DFT results

r2SCAN+rVV10 run on PdP8 (C2/m) finished: mass density = 3.41 g/cc, formation energy ΔEcp relative to the most competing phases = 79 meV per atom, atomisation energy per atom = 3.73 eV atom⁻¹
r2SCAN run on NaOCN (R3m, no. 160) finished: mass density = 1.94 g/cc, atomisation energy per atom = 5.12 eV atom⁻¹ [measured: density 1.937 g/cm³ (F5_1 type)]
PBEsol run on Y5Se4 (I4/m, no. 87) finished: mass density = 5.67 g/cc, electronic DOS g(EF) = 0.59 per eV per atom
r2SCAN run on Mg3Rh4As (Im-3m, no. 229) finished: mass density = 8.20 g/cc, formation energy ΔEcp relative to the most competing phases = -3 meV per atom, atomisation energy per atom = 4.32 eV atom⁻¹, electronic DOS g(EF) = 0.24 per eV per atom
r2SCAN run on Mg11Cu8Sn5Sb6 (C2, no. 5) finished: mass density = 5.51 g/cc, formation energy ΔEcp relative to the most competing phases = 65 meV per atom, atomisation energy per atom = 2.96 eV atom⁻¹, electronic DOS g(EF) = 0.31 per eV per atom
r2SCAN+rVV10 run on IrTeI (Pmmn, no. 59) finished: mass density = 8.66 g/cc, formation energy ΔEcp relative to the most competing phases = 35 meV per atom, atomisation energy per atom = 4.07 eV atom⁻¹, electronic DOS g(EF) = 0.13 per eV per atom
r2SCAN run on TlVO2F2 (Amm2, no. 38) finished: mass density = 6.02 g/cc, formation energy ΔEcp relative to the most competing phases = 22 meV per atom, atomisation energy per atom = 4.81 eV atom⁻¹
r2SCAN+rVV10 run on Zr2Pb2AsS2 (P-3m1, no. 164) finished: mass density = 6.98 g/cc, formation energy ΔEcp relative to the most competing phases = 90 meV per atom, atomisation energy per atom = 5.00 eV atom⁻¹, electronic DOS g(EF) = 0.42 per eV per atom
r2SCAN run on Y3Ir4Zn7 (Immm, no. 71) finished: mass density = 10.06 g/cc, atomisation energy per atom = 4.17 eV atom⁻¹, electronic DOS g(EF) = 0.537 per eV per atom
PBE run on LiAlSi (P4/nmm, no. 129) finished: mass density = 1.93 g/cc, formation energy ΔEcp relative to the most competing phases = 74 meV per atom, atomisation energy per atom = 3.35 eV atom⁻¹, electronic DOS g(EF) = 0.17 per eV per atom
r2SCAN+rVV10 run on TaO2(ClO2) (P21/m) finished: mass density = 5.41 g/cc, formation energy ΔEcp relative to the most competing phases = 233 meV per atom, atomisation energy per atom = 5.15 eV atom⁻¹
r2SCAN run on KAl(CN2)2 (I41/acd, no. 142) finished: mass density = 2.09 g/cc, formation energy ΔEcp relative to the most competing phases = -16 meV per atom, atomisation energy per atom = 5.47 eV atom⁻¹
r2SCAN run on NaRuO2 (C2/m, no. 12) finished: mass density = 6.02 g/cc, formation energy ΔEcp relative to the most competing phases = 62 meV per atom, atomisation energy per atom = 4.57 eV atom⁻¹, electronic DOS g(EF) = 0.11 per eV per atom
r2SCAN+rVV10 run on GeIrSe (P21/c, no. 14) finished: mass density = 10.67 g/cc, formation energy ΔEcp relative to the most competing phases = 65 meV per atom, atomisation energy per atom = 5.23 eV atom⁻¹
r2SCAN run on RbC8 (P6/mmm, no. 191) finished: mass density = 2.48 g/cc, formation energy ΔEcp relative to the most competing phases = 5 meV per atom, atomisation energy per atom = 6.90 eV atom⁻¹, electronic DOS g(EF) = 0.24 per eV per atom
r2SCAN run on Na3TbCd2Pb2 (Fmm2) finished: mass density = 6.91 g/cc, electronic DOS g(EF) = 0.225 per eV per atom
r2SCAN+D3 run on Ba3PCl3 (Pm-3m, no. 221) finished: mass density = 3.54 g/cc, formation energy ΔEcp relative to the most competing phases = 55 meV per atom
r2SCAN run on Ra2SrHf3O9 (P63/mmc, no. 194) finished: mass density = 8.84 g/cc, formation energy ΔEcp relative to the most competing phases = 78 meV per atom, atomisation energy per atom = 6.81 eV atom⁻¹
r2SCAN run on Na2Au2Sn (R-3m, no. 166) finished: mass density = 9.04 g/cc, atomisation energy per atom = 2.74 eV atom⁻¹, electronic DOS g(EF) = 0.285 per eV per atom
r2SCAN+rVV10 run on Li9Br7Cl2 (Fm-3m, no. 225) finished: mass density = 3.31 g/cc, formation energy ΔEcp relative to the most competing phases = 7 meV per atom, atomisation energy per atom = 3.35 eV atom⁻¹
r2SCAN run on Li2PdBi (F-43m, no. 216) finished: mass density = 7.89 g/cc, formation energy ΔEcp relative to the most competing phases = -16 meV per atom, atomisation energy per atom = 2.93 eV atom⁻¹, electronic DOS g(EF) = 0.31 per eV per atom
r2SCAN run on Ca2MgNi3N3 (P42/mmc, no. 131) finished: mass density = 4.34 g/cc, formation energy ΔEcp relative to the most competing phases = 25 meV per atom, atomisation energy per atom = 4.45 eV atom⁻¹, electronic DOS g(EF) = 0.35 per eV per atom
r2SCAN run on ω-Zr finished: mass density = 6.54 g/cc, formation energy ΔEcp relative to the most competing phases = 0 meV per atom, atomisation energy per atom = 5.68 eV atom⁻¹, electronic DOS g(EF) = 0.88 per eV per atom [measured: density 6.59 g/cm³ (ω); Zr (P63/mmc): cohesive energy 6.25 eV per atom (0 K)]
r2SCAN+rVV10 run on BaLaON (Cc, no. 9) finished: mass density = 6.37 g/cc, formation energy ΔEcp relative to the most competing phases = 67 meV per atom, atomisation energy per atom = 5.67 eV atom⁻¹
rev-vdW-DF2 run on Li2H(OH) (P4/nmm) finished: mass density = 0.99 g/cc
r2SCAN run on TiTa2Ge2 (P4/mbm, no. 127) finished: mass density = 11.36 g/cc, formation energy ΔEcp relative to the most competing phases = 66 meV per atom, atomisation energy per atom = 6.11 eV atom⁻¹, electronic DOS g(EF) = 0.26 per eV per atom
r2SCAN run on KNaAl2O4 (I-4) finished: mass density = 2.80 g/cc, atomisation energy per atom = 5.33 eV atom⁻¹
r2SCAN+rVV10 run on Hg3Se2Cl2 (I213, no. 199) finished: mass density = 7.42 g/cc, formation energy ΔEcp relative to the most competing phases = -61 meV per atom, atomisation energy per atom = 2.05 eV atom⁻¹ [measured: density 7.65 g/cm³ (cubic, X-ray density)]
r2SCAN+rVV10 run on BaMg2RhH8 (R-3m, no. 166) finished: mass density = 3.88 g/cc, formation energy ΔEcp relative to the most competing phases = 38 meV per atom, atomisation energy per atom = 2.96 eV atom⁻¹, electronic DOS g(EF) = 0.16 per eV per atom
r2SCAN+D4 run on BrF3 (P212121) finished: mass density = 3.38 g/cc
r2SCAN+rVV10 run on NiHfS2 (P3m1, no. 156) finished: mass density = 7.56 g/cc, formation energy ΔEcp relative to the most competing phases = 19 meV per atom, atomisation energy per atom = 5.77 eV atom⁻¹
r2SCAN run on CdBe(SCN)4 (P21, no. 4) finished: mass density = 1.65 g/cc, atomisation energy per atom = 4.78 eV atom⁻¹